Calculated properties

surface step CH$_{3}$C(O)$_{2}$CHC(CH$_{3}$)O* + O* → CH$_{3}$C(O)$_{2}$CHC(CH$_{2}$)O* + OH* on the (111) face of molybdenum
functional: r2SCAN+rVV10//rev-vdW-DF2
remark: not checked against measurements
Δ$_{r}$E for separately adsorbed species: 0.23 eV

the reaction cyclo[CCH(O)CH2CH2CHCH]* + O* → cyclo[CCH(O)CH2CHCHCH]* + OH* on Ru(10-11)
functional: r2SCAN+rVV10//rev-vdW-DF2
remark: not checked against measurements
Δ$_{r}$E for separately adsorbed species: 0.10 eV

reaction Rh(Me-amd)* + H* → Rh* + HMe-amd* on Rh(111), HMe-amd: N,N'-dimethylacetamidine, Me-amd: N,N'-dimethylacetamidinate
functional: RPBE//rev-vdW-DF2
remark: this method puts whole depositions too far uphill
Δ$_{r}$E for separately adsorbed species: 0.21 eV

MoSi$_{2}$(10$\bar{1}$1) surface reaction SiHI$_{3}$* → SiHI$_{2}$* + I* (hexagonal crystal structure, Si-terminated slab)
functional: RPBE//rev-vdW-DF2
remark: not checked against measurements; the surface itself rearranges; an adsorbate has partly split
Δ$_{r}$E for separately adsorbed species: -0.91 eV

amorphous SiO2 with 4.1 OH per nm², reaction [C11H19O2]* + HfCp(NMe2)3 → NMe2* + [C11H19O2]Hf(C5H5)(NMe2)2* (HfCp(NMe2)3 = (cyclopentadienyl)tris(dimethylamido)hafnium) at a full inhibitor layer of 2,2,6,6-tetramethyl-3,5-heptanedione (enol) (bound by Hthd + OH* → C11H19O2* + H2O; 1.4 per nm²), less one molecule per cell,, 1.45 nm² cell
functional: rev-vdW-DF2//r2SCAN+rVV10
remark: not checked against measurements; one patch of a glass that a learned potential made; other bonds change too; the slab has a lower form
ΔE$_{r}$ for forming the adsorbed products from the non-interacting reactants: -1.87 eV